First-principles data

[RPBE//rev-vdW-DF2] PH3 adsorbed on Si-terminated CoSi2(111) (remark: the same calculation in rev-vdW-DF2 missed its lab check on binding energies): harmonic free energy of adsorption at 10 Pa (200 °C) = 0.53 eV, harmonic free energy of adsorption at 10 Pa (300 °C) = 0.77 eV, harmonic free energy of adsorption at 10 Pa (400 °C) = 1.01 eV